Calculated properties

At the r2SCAN+D3(BJ)-ATM level, YScZr6Cu4 (space group Amm2) shows a density of states within about 0.4 eV of the Fermi level of 0.895 states/eV per atom.
At the HSE06+D3(BJ) level, C26H12Br4GaS14 (space group P21/m) (+0.8% biaxial strain parallel to (001)) shows a density of states within about 0.4 eV of the Fermi level of 0.046 states/eV per atom.
At the WC level, CoPt2Pd5 (space group I4/mmm) (ferromagnetic) shows a density of states within about 0.4 eV of the Fermi level of 1.463 states/eV per atom, a spin polarisation near the Fermi level of -31.83 % and a largest spin moment on one atom of 2.181 μB.
At the DFT (PBEsol) level, Co2NiIr2Al5 (space group P1) (P1 order) shows a density of states within about 0.4 eV of the Fermi level of 0.418 states/eV per atom and an energy relative to the Cm order of -10.89 meV/atom.
According to DFT (PBEsol), Ba2Fe2O7 (space group Fd-3m) has a density of states within about 0.4 eV of the Fermi level of 0.536 states/eV per atom, a spin polarisation near the Fermi level of 7.31 % and a largest spin moment on one atom of 2.285 μB.
According to optB88-vdW, ordered YAuSi0.25Ge0.75 (space group Cm) (-1.2% biaxial strain parallel to (010)) has a density of states within about 0.4 eV of the Fermi level of 0.411 states/eV per atom.
According to r2SCAN+SOC, ordered Hf0.75Ti0.25RhAs (space group Pm) (remark: doubtful: the average over energy may be far from the value at the Fermi level itself, and can even change the other way) has a density of states within about 0.4 eV of the Fermi level of 0.273 states/eV per atom.
According to DFT (PBEsol), FeBi2O6 (space group Pnnm) has a density of states within about 0.4 eV of the Fermi level of 0.350 states/eV per atom, a spin polarisation near the Fermi level of -19.80 % and a largest spin moment on one atom of 1.771 μB.
According to DFT (PBEsol), Ca2MnRh3 (space group R-3m) has a density of states within about 0.4 eV of the Fermi level of 0.781 states/eV per atom and a largest spin moment on one atom of 3.168 μB.
According to DFT (PBEsol), Ni3Sn2Sb (space group Cmcm) has a density of states within about 0.4 eV of the Fermi level of 0.474 states/eV per atom.
According to DFT (PBEsol), Co2Cu2Ni (space group P-1) (P-1 configuration, 61% heteroatomic pairs) has a density of states within about 0.4 eV of the Fermi level of 1.028 states/eV per atom, a spin polarisation near the Fermi level of -64.50 %, a shear modulus (Hill average) of 89.15 GPa, a Young's modulus (Hill average) of 233.6 GPa, a highest zone-centre vibration of the computed cell of 295.3 cm⁻¹ and a largest spin moment on one atom of 1.637 μB.
At the DFT-LDA level, Fe3Au8 (space group C2/m) (on the lattice of Fe3Pd8) shows a density of states within about 0.4 eV of the Fermi level of 0.882 states/eV per atom, a spin polarisation near the Fermi level of -67.21 % and a largest spin moment on one atom of 2.760 μB.
According to DFT (PBEsol), Nb4TiC3 (space group P63/mmc) (at p = 4 GPa) has a density of states within about 0.4 eV of the Fermi level of 0.661 states/eV per atom.
According to r2SCAN meta-GGA, RhIn3 (space group P42/mnm) (+0.75% biaxial strain in the (110) plane) has a density of states within about 0.4 eV of the Fermi level of 0.322 states/eV per atom, an energy relative to the unstrained cell of 1.192 meV/atom and a mean in-plane stress, positive in tension of 1.156 GPa.
At the optPBE-vdW level, ZrTi2Pd5 (space group Imm2) shows a density of states within about 0.4 eV of the Fermi level of 0.752 states/eV per atom.
At the DFT-LDA level, Ge10SiC (space group Cm) (at p = 4 GPa) shows a density of states within about 0.4 eV of the Fermi level of 0.089 states/eV per atom.
At the HSE06 hybrid DFT level, Ti10Zn8InGa (space group I4/mmm) shows a density of states within about 0.4 eV of the Fermi level of 0.713 states/eV per atom.
At the HSEsol level, Mn16PbGe (space group C2/m) shows a density of states within about 0.4 eV of the Fermi level of 0.523 states/eV per atom.
At the HLE17 level, TiVSn2S8 (space group P-3m1) shows a density of states within about 0.4 eV of the Fermi level of 0.291 states/eV per atom, a spin polarisation near the Fermi level of 76.60 % and a largest spin moment on one atom of 2.054 μB.
According to r2SCAN meta-GGA, Cd2SnSTeSe (space group Cmcm) (fixed Pb2SnSTeSe cell) has a density of states within about 0.4 eV of the Fermi level of 0.188 states/eV per atom.
According to TM, Ni9AuBi2 (space group P4/mmm) has a density of states within about 0.4 eV of the Fermi level of 1.035 states/eV per atom, a spin polarisation near the Fermi level of -24.73 % and a largest spin moment on one atom of 0.551 μB.
At the DFT (PBEsol) level, TiV3O8 (space group Pm) (+3.6% shear strain between [100] and [010]) shows a density of states within about 0.4 eV of the Fermi level of 0.360 states/eV per atom, a spin polarisation near the Fermi level of 73.29 %, a largest spin moment on one atom of 1.066 μB, an energy relative to the unstrained cell of 1.522 meV/atom and a shear stress of 0.858 GPa.
At the HSE06 hybrid DFT level, Ba3Sr2CaPd3Ag3 (space group C2) (+2% equibiaxial strain in (100), other strain components zero) shows a density of states within about 0.4 eV of the Fermi level of 0.437 states/eV per atom, an energy relative to the unstrained cell of 5.129 meV/atom and a mean in-plane stress, positive in tension of 1.218 GPa.
At the r2SCAN meta-GGA level, W2CoPt9 (space group P4/mmm) shows a density of states within about 0.4 eV of the Fermi level of 0.777 states/eV per atom, a spin polarisation near the Fermi level of -33.11 %, a shear modulus (Hill average) of 106.5 GPa, a Young's modulus (Hill average) of 282.9 GPa, an elastic constant C11 of 379.3 GPa and an elastic constant C12 of 221.7 GPa.
At the SOGGA level, Mg2Ge2P3As (space group Amm2) (P1 order with 50% unlike pairs) shows a density of states within about 0.4 eV of the Fermi level of 0.215 states/eV per atom.
At the r2SCAN meta-GGA level, Fe5Ni6Al (space group Immm) (+1.5% uniaxial strain parallel to [001]) shows a density of states within about 0.4 eV of the Fermi level of 0.587 states/eV per atom, a spin polarisation near the Fermi level of -48.84 % and a largest spin moment on one atom of 2.950 μB.
According to DFT (PBEsol), K3NiO2 (space group P42/mnm) has a density of states within about 0.4 eV of the Fermi level of 0.470 states/eV per atom, a spin polarisation near the Fermi level of -98.35 % and a largest spin moment on one atom of 0.744 μB.
At the r2SCAN meta-GGA level, Y6As2SbBi3 (space group C2/m) (at p = 2 GPa) shows a density of states within about 0.4 eV of the Fermi level of 0.128 states/eV per atom.
At the HSE06 hybrid DFT level, Y2C3 (space group I-43d) (at 16 GPa) shows a density of states within about 0.4 eV of the Fermi level of 0.238 states/eV per atom.
At the BEEF-vdW level, Sc3IrRhPb (space group I4/mmm) (I4/mmm configuration, 100% heteroatomic pairs) shows a density of states within about 0.4 eV of the Fermi level of 0.602 states/eV per atom.
At the vdW-DF-cx level, RuWO5 (space group C2/c) (on the lattice of TaWO5) shows a density of states within about 0.4 eV of the Fermi level of 0.547 states/eV per atom.
At the DFT (PBEsol) level, Sc7P3 (space group P63mc) shows a density of states within about 0.4 eV of the Fermi level of 0.996 states/eV per atom.